Calculated properties

According to DFT (r2SCAN), a neutral Nb vacancy (V$_{\mathrm{Nb}}$) (site 1 of 5) in TaNb$_{14}$Sn in P4/mmm (32 atoms/cell) has an avg. 1NN radial relaxation around the defect (+ outward, − inward) of -0.089 Å and a largest atomic shift in the host crystal of 0.090 Å.